Calculated properties

PBEsol on HSE06 geometries gives F on O's site next to Y on Hf's site in monoclinic HfO2 (P21/c) (charge +1, spin 1/2, on the O site with 3 Hf at a mean 2.08 Å, about C1 symmetry, nucleus: F with 2 Hf at 2.11 to 2.26 Å and 1 Y at 2.23 Å, part of the defect, 2.82 Å from the atom with the most spin) (remark: in a test radical the isotropic part was over 25% off the all-electron value) an isotropic ¹⁹F hyperfine coupling a of 1.31 MHz and an axial ¹⁹F hyperfine coupling b (A∥ = a + 2b) of 4.78 MHz.